hybrid DFT (HSE06) gives CaSF (C2/m) (remark: doubtful) a directionally averaged hole effective mass (harmonic mean) of 4.257 m₀.

rVV10 gives GeCl3F3Si (C2/m) (at 3 GPa) a directionally averaged hole effective mass (harmonic mean) of 1.299 m₀.

DFT (PBEsol) predicts that AgSnCl3 (P1) (remark: doubtful) has a directionally averaged hole effective mass (harmonic mean) of 1.248 m₀.

optPBE-vdW gives InSe (C2/m) (-0.5% biaxial strain in the (100) plane) a directionally averaged hole effective mass (harmonic mean) of 0.297 m₀, a strain energy per atom of 0.215 meV/atom and an average in-plane stress (tensile positive) of -0.216 GPa. As measured, unstrained InSe (hexagonal) has a hole mass of 0.5 m_e (in the basal plane).

AK13 predicts that K2BaIrO4 (I-4m2) (remark: doubtful) has a directionally averaged hole effective mass (harmonic mean) of 6.738 m₀.

rev-vdW-DF2 gives Nb3TeI7 (P3m1) (+0.8% uniaxial strain along [11-20]) (remark: doubtful) a directionally averaged hole effective mass (harmonic mean) of 2.345 m₀.

DFT (r2SCAN) gives Rb2NaFeBr6 (Fm-3m) (on the lattice of Cs2NaFeBr6) (remark: doubtful) a directionally averaged hole effective mass (harmonic mean) of 1.228 m₀.

r2SCAN+rVV10 gives C6Cl4O2 (P21/c) (at 1.5 GPa) a directionally averaged hole effective mass (harmonic mean) of 1.922 m₀.

rVV10 predicts that CO2-III (Cmce) (at 2 GPa) (remark: doubtful: two programs disagree under rVV10) has a directionally averaged hole effective mass (harmonic mean) of 2.545 m₀.

DFT (r2SCAN) predicts that YTaO4 (P-4m2) (at 7.5 GPa) has a directionally averaged hole effective mass (harmonic mean) of 1.369 m₀.

HLE17 predicts that K2TlPO4 (Imm2) (-0.75% biaxial strain in the (001) plane) (remark: doubtful) has a directionally averaged hole effective mass (harmonic mean) of 1.662 m₀.

MGGAC gives Tl2BaCd2Se4 (C2/m) a directionally averaged hole effective mass (harmonic mean) of 0.945 m₀.

LDA+SOC gives a sheet of WMoO6 (+1.6% biaxial strain in its plane) a directionally averaged hole effective mass (harmonic mean) of 1.236 m₀.

SCC-DFTB+LJ (tight binding) gives C4H6 (C2/m) (-1.5% biaxial strain in the (001) plane) a directionally averaged hole effective mass (harmonic mean) of 2.005 m₀.

LMBJ gives C2HgN2 (I-42d) (at 2 GPa) a directionally averaged hole effective mass (harmonic mean) of 2.304 m₀.

DFT (PBEsol) gives RbNaCdTe2 (Cm) (remark: doubtful) a directionally averaged hole effective mass (harmonic mean) of 0.494 m₀.